DFT results

Compound & Symmetry & Case & Functional & Remark & Result \\
\hline
gas-phase ion-pair formation e⁻ + Mo(C2Me2)(CO)5 → Mo(C2Me2)(CO)4⁻ + CO⁺ + e⁻ & - & C2Me2: 2-butyne & B2GP-PLYP-D3(BJ)//ωB97X-D3(BJ) & not checked against measurements & thermochemical reaction threshold ΔE(0 K) 14.28 eV \\
wurtzite beryllia & P63mc & substitutional P impurity at the Be site & r2SCAN & - & number of unpaired electrons (q = -5) 0.0 \\
niobium mononitride & P-6m2 & vacancy-mediated Cd diffusion, substitutional on the N site, paired with V_N & r2SCAN & a structure wasn't relaxed in its final electronic state & net atomic charge of Cd from Bader analysis, lowest-energy state -0.70 e; magnetic moment of the cadmium atom in the minimum-energy configuration 0 Bohr magnetons; relaxation volume in the lowest-energy state 18.0 Å³; shortest Cd–Nb interatomic distance in the most stable configuration 2.40 Å; shortest Cd–N interatomic distance in the most stable configuration 2.92 Å \\
Ta2AlC & P63/mmc & bound Cl–vacancy pair, with the vacancy on the Al site, & r2SCAN & not checked against measurements & log₁₀(N_vac/N_host) for a trapped Cl fraction of 0.5 at T = 100 °C -32.5; log₁₀(N_vac/N_host) for a trapped Cl fraction of 0.5 at T = 400 °C -18.4; log₁₀(N_vac/N_host) for a trapped Cl fraction of 0.5 at T = 800 °C -11.8 \\
gaseous TiCl3(hfac)⁻ & - & doublet, anion of: trichloro(hexafluoroacetylacetonato)titanium & ωB97X-D3(BJ) & - & smallest titanium–chlorine internuclear separation (central atom to ligand) 2.293 Å; maximum Ti–Cl distance (central atom to ligand) 2.314 Å; smallest titanium–oxygen internuclear separation (central atom to ligand) 2.037 Å; maximum Ti–O distance (central atom to ligand) 2.213 Å; minimum bond angle θ(Cl–Ti–Cl) 98 deg; largest Cl–Ti–Cl bond angle 132 deg \\
rhombohedral barium titanium oxide & - & substitutional Er impurity at the Ba site & r2SCAN & - & number of unpaired non-4f electrons (q = +1) 0.0; number of unpaired non-4f electrons (q = 0) 1 \\
AlN (10-10) surface, otherwise clean & - & reaction Al(CH3)3(g) + NH2* → NH(Al(CH3)2)* + CH4(g) (exchange with a surface group; the two bonds swap partners) at a surface Al atom, neighbouring N atom carrying H, lateral cell area 1.23 nm² & transition-state theory on RPBE//r2SCAN+rVV10 & not checked against measurements & log10 of the reaction rate per free site in s⁻¹ from the gas at 1 Torr and 1100 °C -2.7; log10 of the reaction rate per free site in s⁻¹ from the gas at 1 Torr and 1350 °C -2.4; log10 of the reaction rate per free site in s⁻¹ from the gas at 1 Torr and 1600 °C -2.1; base-10 logarithm of the rate constant (s⁻¹) at 1100 °C, with the adsorbed state as the initial state 8.2; base-10 logarithm of the rate constant (s⁻¹) at 1350 °C, with the adsorbed state as the initial state 9.0; base-10 logarithm of the rate constant (s⁻¹) at 1600 °C, with the adsorbed state as the initial state 9.6 \\
bare Ir(111) & - & I atom (bonded to Ti, and to 2 Ir of the surface; one of 2 alike) of intact adsorbed TiI4, coverage 0.98 per nm² & RPBE ΔSCF on r2SCAN+rVV10 geometries & its lab check passed, but had no case like this; partly dissociated, with a bond stretched by over 18%; at best metastable, as a reacted form is lower & BE(I 3d5/2) relative to the Fermi edge with single-line experimental calibration 619.73 eV \\